Simulation summary

At the DFT (r2SCAN) level, the (3 0 1) face of As₃GaSnZn (space group C222₁, no. 20) shows a surface energy σ of 0.72 J/m^2.
According to r2SCAN, from the Fermi surface, AsSb₄Te₄ (space group P3̄m1, no. 164) has a r2SCAN mean plasma frequency ωp of 4.77 eV.
At the DFT (PBEsol) level, CsCl-type CaPd (space group Pm-3m) shows a ρ(300 K) of 7.7 micro-ohm cm.
According to DFT (r2SCAN), AsCoK (space group P4/nmm, no. 129) has a cell volume per atom of 27.0 Å^3/atom.
At the r2SCAN+rVV10 level, OsP₆Ru₅Ti₆ (space group Amm2, no. 38) shows a net magnetic moment μ of 0.00 Bohr magnetons per atom.
According to r2SCAN+rVV10, NaPd₂Se₃ (space group P3̄m1, no. 164) has a theoretical density of 5.95 g/cm³, an energy above the lowest-energy combination of other phases of 7 meV/atom and a crystal binding energy relative to isolated atoms of 3.60 eV/atom.
At the DFT (r2SCAN) level, B₄HfTa (space group P6/mmm, no. 191) shows a cell volume per atom of 9.5 Å^3/atom.
According to DFT (r2SCAN), Li4Al3Te6I (space group R3) has an elastic shear modulus of 13 GPa and a Young's modulus of 34 GPa.
According to hybrid DFT (HSE06), AlInO₃ (space group C2/m, no. 12) has a computed direct band gap of 4.45 eV and a bandgap calculated with spin–orbit coupling (SOC) of 4.31 eV.
According to r2SCAN+rVV10, ordered In₀.₇₅Ga₀.₂₅Se₀.₁₂₅S₀.₈₇₅ (space group R3m, no. 160) has an elastic shear modulus of 17 GPa and a Young's modulus of 43 GPa.
According to Boltzmann equation in the hybrid HSE06, Mg3Zn5O8 (space group P3m1) (temperature: 300) has a direction-averaged lattice thermal conductivity κ_lat at 300 K from the HSE06 phonon BTE of 32.51 W/(m·K), a phonon thermal conductivity κph at 300 K in the direction of poorest heat conduction, calculated with HSE06 of 16.72 W/(m·K), a HSE06 anisotropy ratio (max/min) of the lattice thermal conductivity at 300 K of 2.4, a mean fractional phonon linewidth ⟨Γ/ω⟩ at T = 300 K from HSE06 of 0.8 % and a coherence (tunnelling) conductivity normalised to total κL at 300 K (HSE06 + BTE) of 0.92 %.
According to r2SCAN+rVV10, F₁₂GeS₂ (space group Pnnm, no. 58) has a theoretical density of 2.91 g/cm³ and a crystal binding energy relative to isolated atoms of 3.49 eV/atom.
When ZnGeAs2 (I-42d) is measured, the band gap is 1.15 eV (chalcopyrite, at Γ). According to hybrid DFT (HSE06), chalcopyrite zinc germanium arsenide has a computed band-gap energy of 1.12 eV.
According to DFT (r2SCAN), Ti2Re (space group I4/mmm) has a bulk modulus B0 of 166 GPa.
At the DFT (r2SCAN) level, Ba₇Bi₈O₂₄ (space group P4̄m2, no. 115) shows a difference in reflectivity between polarization directions at a wavelength of 633 nm of 1 points, an average interband ε2 from 800 to 2500 nm of 1.0, a ⟨σ_abs⟩/V over the 700–1350 nm band for a small sphere in H₂O of 35.5 μm² per μm³ and a ⟨σ_abs⟩/V over the 400–700 nm band for a small sphere in H₂O of 8.6 μm² per μm³.
According to r2SCAN+rVV10, the (1 1 0) face of AsCs₃Te₃ (space group P2₁/c, no. 14) has a surface energy σ of 0.20 J/m^2.
According to r2SCAN+U, CaCuO₆Pt₂ (space group C2/m, no. 12) has a largest site-resolved magnetic moment of 0.68 μB, a μ0M of 0.00 T and a ferromagnetic stabilization energy relative to the lowest competing magnetic order of -3 meV per magnetic atom.
According to DFT (r2SCAN), the (0 0 1) face of ordered SnTe₀.₅S₀.₅ (space group Pmn2₁, no. 31) has a surface energy σ of 0.17 J/m^2.
According to DD-r2SCANH with spin-orbit coupling, Bi₄La₂O₉ (space group C2, no. 5) has a DD-r²SCANH Eg(min. direct) − Eg(fundamental) of 0.10 eV.
According to perturbation theory (r2SCAN), BaAc3Co3NiC8 (space group P41) (temperature: 600, bands: hse06, carriers: electrons, doping: 19) has an electronic contribution to the dielectric constant as entered in AMSET of 19.9.
At the DFT (r2SCAN) level, orthorhombic palladium monosilicide shows a bulk modulus B0 of 163 GPa.
At the Eliashberg theory (on r2SCAN's linear response, with PBEsol's spin-orbit correction) level, Sc3Te2Se (space group I4/mmm) (spin-orbit: if heavy) shows a r2SCAN superconducting coherence length in the clean limit, including any spin-orbit correction of 97 nm, a spread of the SC gap Δ(k) over the FS (r2SCAN, incl. any SOC correction) of 97 % and an electron–phonon coupling constant times mean square phonon energy (r2SCAN, including any spin–orbit correction) of 137 meV².
At the r2SCAN+U level, NbO₄V (space group C2/m, no. 12) shows an elastic shear modulus of 62 GPa and a Young's modulus of 167 GPa.
According to DFT (r2SCAN), the (1 1 1) face of B₅ThY (space group P2₁/c, no. 14) has an E_vac − EF of 2.57 eV.
At the DFT (r2SCAN) level, NbRuB (space group Pmma) shows an E_f of -0.63 eV/atom.
According to DFT (r2SCAN), zinc tin nitride (space group P4̄m2, no. 115) has a net magnetic moment μ of 0.00 Bohr magnetons per atom.
According to PBEsol+DMFT at 600 K with no U on the anions, paramagnetic, at long wavelengths, MnO₄Pt (space group P2₁2₁2, no. 18) (double counting: following, bands: pbesol, kelvin: 600, wavelength: 633) has a n(ω→0) from DMFT of 3.43.
At the DFT (r2SCAN) level, Al₂O₁₂Si₃Sr₃ (space group Ia3̄d, no. 230) shows a pressure dependence of the mean index of refraction d⟨n⟩/dP of 0.41 10⁻³ per GPa, a maximum stress-optic coefficient of 1.86 per TPa, a maximum acousto-optical figure of merit n⁶p²/(ρv³) for longitudinal sound waves of 0.07 10⁻¹⁵ s³/kg and a maximum Brillouin figure of merit n⁷p²/(ρv) of 7.7 10⁻⁹ m² s/kg.
According to r2SCAN, for the best-conducting or the mean polarisation, Fe₄LaP₁₂ (space group Im3̄, no. 204) (wavelength: 633, thickness: 10) (remark: above a zero of ε1 at 0.53 eV that is too damped to count) has an energy ħω_pl of the lowest plasma resonance (highest-conductivity or mean polarisation) of 22.99 eV.
According to evGW0, B₉C₂N₉ (space group P1, no. 1) has a computed band-gap energy of 4.17 eV.
At the DFT (r2SCAN) level, Ge₂MoN₄ (space group P6₃/mmc, no. 194) shows a net magnetic moment μ of 0.00 Bohr magnetons per atom.
According to DFT (r2SCAN), the (0 1 0) face of barium orthotellurate (space group P1̄, no. 2) has a surface energy σ of 0.97 J/m^2.